Computed values

[r²SCAN] Mo3Si [Pm-3n], O trapped at a vacancy of Mo (remark: not checked against measurements): log10 of the vacancy concentration per host atom required to trap 50% of the O at 100 °C = -29.7, log10 of the vacancy concentration per host atom required to trap 50% of the O at 400 °C = -16.8, log10 of the vacancy concentration per host atom required to trap 50% of the O at 800 °C = -10.8
[r2SCAN+rVV10 on rescaled r2SCAN geometries] IrAl [Pm3̄m, No. 221], one O atom captured by the Ir monovacancy (remark: not checked against measurements; the real crystal is probably full of vacancies, unlike this ideal one): log10 of the vacancy concentration per host atom required to trap 50% of the O at 100 °C = -39.2, log10 of the vacancy concentration per host atom required to trap 50% of the O at 400 °C = -21.9, log10 of the vacancy concentration per host atom required to trap 50% of the O at 800 °C = -13.9
[PBEsol on rescaled r2SCAN geometries] trinickel silicide (Ni₃Si) [Pm3̄m, No. 221], one O atom captured by the Si monovacancy (remark: not checked against measurements): log10 of the vacancy concentration per host atom required to trap 50% of the O at 100 °C = -22.7, log10 of the vacancy concentration per host atom required to trap 50% of the O at 400 °C = -13.0, log10 of the vacancy concentration per host atom required to trap 50% of the O at 800 °C = -8.6
[r²SCAN] ruthenium monosilicide (RuSi) [Pm3̄m, No. 221], one O atom captured by the Si monovacancy (remark: not checked against measurements): log10 of the vacancy concentration per host atom required to trap 50% of the O at 100 °C = -14.5, log10 of the vacancy concentration per host atom required to trap 50% of the O at 400 °C = -8.0, log10 of the vacancy concentration per host atom required to trap 50% of the O at 800 °C = -5.0
[PBEsol on rescaled r2SCAN geometries] iridium monosilicide (IrSi) [Pnma, No. 62], one O atom captured by the Ir monovacancy (remark: not checked against measurements): log10 of the vacancy concentration per host atom required to trap 50% of the O at 100 °C = -31.0, log10 of the vacancy concentration per host atom required to trap 50% of the O at 400 °C = -17.2, log10 of the vacancy concentration per host atom required to trap 50% of the O at 800 °C = -10.8
[PBEsol on rescaled r2SCAN geometries] tungsten (W) [Im3̄m, No. 229], O–vacancy complex (remark: not checked against measurements): log10 of the vacancy concentration per host atom required to trap 50% of the O at 100 °C = -43.6, log10 of the vacancy concentration per host atom required to trap 50% of the O at 400 °C = -24.4, log10 of the vacancy concentration per host atom required to trap 50% of the O at 800 °C = -15.5
[RPBE on rescaled r2SCAN geometries] tantalum nitride (TaN) [P6̄2m, No. 189], one O atom captured by the Ta monovacancy, the lowest of the inequivalent Ta sites (remark: not checked against measurements): log10 of the vacancy concentration per host atom required to trap 50% of the O at 100 °C = -5.1, log10 of the vacancy concentration per host atom required to trap 50% of the O at 400 °C = -3.2, log10 of the vacancy concentration per host atom required to trap 50% of the O at 800 °C = -2.4
[r²SCAN] Ru₂Al₃ [I4/mmm, No. 139], one O atom captured by the Ru monovacancy (remark: not checked against measurements): log10 of the vacancy concentration per host atom required to trap 50% of the O at 100 °C = -36.4, log10 of the vacancy concentration per host atom required to trap 50% of the O at 400 °C = -20.2, log10 of the vacancy concentration per host atom required to trap 50% of the O at 800 °C = -12.7
[RPBE] cobalt (Co) [Fm3̄m, No. 225], O–vacancy complex, ferromagnetic (remark: not checked against measurements): log10 of the vacancy concentration per host atom required to trap 50% of the O at 100 °C = -14.3, log10 of the vacancy concentration per host atom required to trap 50% of the O at 400 °C = -8.3, log10 of the vacancy concentration per host atom required to trap 50% of the O at 800 °C = -5.6